DFT results

| Formula | System | Theory | Force pulling the SiH back (at 76.25 fs) [eV/Å] | Force pulling the SiH back (at 94.46 fs) [eV/Å] | Force pulling the SiH back (at 115.8 fs) [eV/Å] |
|---|---|---|---|---|---|
| initially clean Si(100)-p(2×2) (asymmetric dimers) with 3.4 H/nm² added | recoil ejection of SiH from the surface, SiH with 3 Si-Si bonds to the surface given 9.649 eV of translational energy straight out along the normal, its Si starting 1.39 Å under the highest atom, single run in a 1.18 nm² cell at 0 K | r2SCAN molecular dynamics | 0.45 | 0.51 | 0.41 |